Computed values

At the r2SCAN level, an O atom (bonded to 3 In and 1 Ga at 1.85 to 2.64 Å) in amorphous InGaZnO4 of low density (5.24 g/cm³) (defect-free, quenched sample 4) (remark: such values missed their lab check; a learned potential made the glass; the sign means little, as η is near 1) shows a ¹⁷O quadrupole coupling constant (C_Q) of 2.96 MHz and an EFG asymmetry parameter η of 0.91.